{"compound": "CdRb2CsCl5", "space_group": "I4/mcm, no. 140", "method": "r²SCAN+rVV10", "valence-band hole effective mass within the ab plane [m₀]": 15, "m*h,∥c [m₀]": 3.2}
{"compound": "GaSrGeH", "space_group": "P3m1, no. 156", "method": "r2SCAN", "valence-band hole effective mass within the ab plane [m₀]": 0.32, "m*h,∥c [m₀]": 0.90}
{"compound": "SbO2F", "space_group": "Cc, no. 9", "method": "r2SCAN", "mh* (12° from c) [m₀]": 4.0, "hole effective mass at 12° from the a* axis [m₀]": 8.1, "m*h,b [m₀]": 10}
{"compound": "Cd4MgO5", "space_group": "I4/mmm, no. 139", "method": "r2SCAN", "valence-band hole effective mass within the ab plane [m₀]": 1.2, "m*h,∥c [m₀]": 1.6}
{"compound": "LiAgPuCl6", "space_group": "P-31c", "method": "r²SCAN+rVV10", "valence-band hole effective mass within the ab plane [m₀]": 7.0, "m*h,∥c [m₀]": 4.1}
{"compound": "CrInMnS4", "space_group": "Imma, no. 74", "method": "r2SCAN", "effective mass of holes in the a direction [m₀]": 0.39, "m*h,b [m₀]": 2.4, "m*h,∥c [m₀]": 3.2}
{"compound": "magnesium thiogallate", "space_group": "R-3m, no. 166", "method": "r²SCAN+rVV10", "valence-band hole effective mass within the ab plane [m₀]": 1.7}
{"compound": "SnBaS2", "space_group": "P21/m, no. 11", "method": "r²SCAN+rVV10", "mh* (13° from a) [m₀]": 0.63, "m*h,b [m₀]": 0.82, "mh at 13° to the (001) plane normal [m₀]": 2.9}
{"compound": "MnHgNaCl5", "space_group": "C2/c, no. 15", "method": "r²SCAN+U+rVV10", "mh* (5° from c) [m₀]": 2.3, "m*h,b [m₀]": 8.0, "hole effective mass at 5° from the a* axis [m₀]": 11}
{"compound": "CrCoRb2Se4", "space_group": "Fddd, no. 70", "method": "r²SCAN+rVV10", "effective mass of holes in the a direction [m₀]": 1.1, "m*h,b [m₀]": 20}
{"compound": "Ag3SbSe2S2", "space_group": "C2, no. 5", "method": "r²SCAN+rVV10", "mh at 21° to the (001) plane normal [m₀]": 0.21, "m*h,b [m₀]": 0.80, "mh* (21° from a) [m₀]": 2.4}
{"compound": "Bi2ThRa", "space_group": "R-3m, no. 166", "method": "r²SCAN+rVV10", "valence-band hole effective mass within the ab plane [m₀]": 0.34, "m*h,∥c [m₀]": 0.74}